1. RbAg3Se2 (C2/m): HSE mean distance from Rb to its 20 nearest neighbours 4.046 Å